Computed values

[DFT (r2SCAN)] cubic HfC (hafnium carbide) in Fm3̄m, stretched along [111], otherwise unconstrained: Hf-C bond length (most elongated bond of this type) under a tensile strain of 0% = 2.320 Å, Hf-C bond length (most elongated bond of this type) under a tensile strain of 1% = 2.325 Å, Hf-C bond length (most elongated bond of this type) under a tensile strain of 2.5% = 2.333 Å, Hf-C bond length (most elongated bond of this type) under a tensile strain of 5% = 2.347 Å, Hf-C bond length (most elongated bond of this type) under a tensile strain of 7.5% = 2.362 Å, Hf-C bond length (most elongated bond of this type) under a tensile strain of 10% = 2.378 Å